First-principles data

Q: What does DFT-PBE give for Ta4CuPt3Al8 (Immm)?
A: The average distance between Pt and its 12 nearest neighbours is 2.819 Å.